First-principles data

Crystal & Space group & Theory & Average ε$_{∞}$ & Directionally averaged long-wavelength refractive index & Double refraction (n$_{e}$ − n$_{o}$) \\
\hline
YMg2SbO6 & R3 & SG4 & 3.793 & 1.948 & -0.026 \\